Simulation summary

[DFT (r2SCAN)] Ta2Co3P (P63/mmc): CIELAB lightness = 77, CIELAB red-green coordinate a* = 5, colour coordinate b* = 1, chroma C* = 5
[DFT (r2SCAN)] PdNiLaCa (Amm2, #38): CIELAB lightness = 78, CIELAB red-green coordinate a* = -2, colour coordinate b* = 2, chroma C* = 2
[r²SCAN+rVV10] PbBa5I4 (I4/m, #87): CIELAB lightness = 55, CIELAB red-green coordinate a* = 2, colour coordinate b* = 5, chroma C* = 5
[DFT (r2SCAN)] Pd5Sr2As2 (P4/mmm, #123): CIELAB lightness = 71, CIELAB red-green coordinate a* = -2, colour coordinate b* = -3, chroma C* = 4
[DFT (r2SCAN)] Ag3Ni2Y2 (Cmmm, #65): CIELAB lightness = 78, CIELAB red-green coordinate a* = 3, colour coordinate b* = -3, chroma C* = 4
[DFT (r2SCAN)] T2-V5SiB2: CIELAB lightness = 77, CIELAB red-green coordinate a* = 3, colour coordinate b* = 1, chroma C* = 3
[DFT (r2SCAN)] TiScB4 (P6/mmm, #191): CIELAB lightness = 74, CIELAB red-green coordinate a* = -1, colour coordinate b* = -3, chroma C* = 3
[r²SCAN+rVV10] Bi2La7SbN2 (I4/mmm, #139): CIELAB lightness = 64, CIELAB red-green coordinate a* = -4, colour coordinate b* = -6, chroma C* = 7
[DFT (r2SCAN)] Zr2Se2S (Immm, #71): CIELAB lightness = 60, CIELAB red-green coordinate a* = -3, colour coordinate b* = 2, chroma C* = 4
[DFT (r2SCAN)] YAgGa (Imm2): CIELAB lightness = 77, CIELAB red-green coordinate a* = 1, colour coordinate b* = 10, chroma C* = 10
[DFT (r2SCAN)] BiRh4Mg3 (R-3m, #166): CIELAB lightness = 79, CIELAB red-green coordinate a* = -3, colour coordinate b* = 3, chroma C* = 4
[DFT (r2SCAN)] Mg3InSn2 (C2/c): CIELAB lightness = 90, CIELAB red-green coordinate a* = -1, colour coordinate b* = -1, chroma C* = 1